tetragonal SmCa [P4/mmm] was studied in PET-OMat-S (machine-learned potential) (remark: without LO-TO splitting), where its highest optical phonon frequency at Γ equals 150 1/cm. rhombohedral germanium monosulfide [R3m] was studied in r2SCAN+rVV10, where its lowest zone-center optical phonon frequency (negative if imaginary) equals 142.8 1/cm. Zn4Te3S [Cm] was studied in LDA, where its calculated E_gap equals 0.60 eV. Within PET-MAD-S 1.6 (machine-learned potential), rhombohedral Sn2Pb3CGe4 [R3m] (remark: without LO-TO splitting) is found to have a highest optical phonon frequency at Γ of 538 1/cm.